Calculated properties

bare amorphous HfO2, (cyclopentadienyl)tris(dimethylamido)hafnium adsorbed, 1.19 nm² cell by ωB97M-V//r2SCAN+rVV10 (remark: not checked against measurements; crowded by its periodic images; one patch of a glass that a learned potential made) => molecular adsorption energy, E(surface + molecule) − E(surface) − E(molecule) -3.46 eV
clean TiN(100) surface, tricarbonyl(trimethylenemethane)ruthenium adsorbed on a full inhibitor layer of pinacolborane (bound by HBpin → HBpin*; 2.2 per nm²), 1.78 nm² supercell by rev-vdW-DF2//r2SCAN+rVV10 (remark: not checked against measurements) => molecular adsorption energy, E(surface + molecule) − E(surface) − E(molecule) -0.33 eV